Simulation summary

r2SCAN+rVV10 shifted to the HSE06 gap gives Rb2ZnCrS4 in Fddd a refractive index extrapolated to infinite wavelength of 2.14, a high-frequency dielectric constant ε_∞ of 4.57, a 589 nm refractive index of 2.35, a Δn(λ → ∞) of 0.154, an optical anisotropy Δn (589 nm) of 0.171 and a direct absorption onset at α = 1 μm⁻¹ of 2.37 eV.
r2SCAN predicts that Am2Hf2O7 in Fd-3m has a ⟨V_Bader⟩(Am) of 17.5 Å³, a ⟨V_Bader⟩(Hf) of 10.0 Å³ and a ⟨V_Bader⟩(O) of 13.5 Å³.
r2SCAN+rVV10 predicts that ordered K0.5Li0.5TlCl4 in I-4 has an in-plane (ab) hole effective mass of 4.0 mₑ.
r2SCAN predicts that HfCo6Si4 in P-6m2 has a ⟨V_Bader⟩(Hf) of 13.0 Å³, a ⟨V_Bader⟩(Co) of 11.8 Å³ and a ⟨V_Bader⟩(Si) of 11.1 Å³.
r2SCAN gives HfSb2 (hafnium diantimonide) in P4/nmm an ε″ (interband, 3 eV) of 18 and an ε″ (interband, 5 eV) of 11.
r2SCAN+rVV10 gives TlPb2YCl8 in P2/m a m_e* of 0.90 mₑ.
r2SCAN predicts that Ba2AgZn4Al3 in P-4m2 has a spectral extent of optical hyperbolicity of 0.00 eV and a mean imaginary dielectric constant ε₂ due to interband transitions at wavelengths of 800 to 2500 nm of 35.
r2SCAN+rVV10 gives BiCO3 in R-3m an O-site V_zz of 9.57 ×10²¹ V/m², an oxygen electric field gradient (EFG) asymmetry parameter of 0.19, an absolute value of eQV_zz/h at the oxygen nucleus of 5.93 MHz and a highest ν_NQR(O) of 1.77 MHz.
r2SCAN predicts that Ca2Ir2AlSn3 in Cm has an occupation n_5p per Sn atom of 2.9 and a centre of gravity of the occupied Sn 5p states with respect to the Fermi energy of -3.22 eV.
r2SCAN gives Lu2GaSbO7 in Imma a Ga-site V_zz of -5.98 ×10²¹ V/m², a gallium electric field gradient (EFG) asymmetry parameter of 0.82, an absolute value of eQV_zz/h at the gallium nucleus of 24.7 MHz, a highest ν_NQR(Ga) of 13.7 MHz, a Sb-site V_zz of 14.2 ×10²¹ V/m² and an antimony electric field gradient (EFG) asymmetry parameter of 0.33.
HSE06 predicts that Cu2MgO4 in I4_1/amd has a calculated band-gap energy of 2.47 eV.
r2SCAN gives Na2AgAlP2 in Ibam a d_NN(Al–P) of 2.42 Å, a d_NN(Ag–P) of 2.69 Å and a d_NN(Na–P) of 2.93 Å.